First-principles data

Formula, System, Functional, Remark, Result
the Σ3 (112)[1-10] symmetric tilt grain boundary in fcc Ag, -, DFT-r2SCAN, a lower structure may exist, nearest-neighbour Ag–Ag spacing (minimum) 2.78 Å
Ag at the Σ3 (112)[1-10] symmetric tilt grain boundary in fcc Cu, "substituting for Cu, 6.39 solute atoms per nm²", DFT-r2SCAN, the solute changed the boundary's structure, nearest-neighbour Ag–Ag spacing (minimum) 2.53 Å; d_min(Ag-Cu) 2.54 Å; Q_Bader of solute Ag -0.06 e; solute-induced expansion normal to the boundary (relative to the clean boundary) 0.29 Å
Ag-decorated Σ3 (112)[1-10] coherent twin boundary of bcc Mo, "substitutional solute on the Mo site, 8.22 atoms nm⁻²", DFT-r2SCAN, the solute changed the boundary's structure, nearest-neighbour Ag–Ag spacing (minimum) 2.73 Å; d_min(Ag-Mo) 2.76 Å; Q_Bader of solute Ag -0.46 e; solute-induced expansion normal to the boundary (relative to the clean boundary) 0.15 Å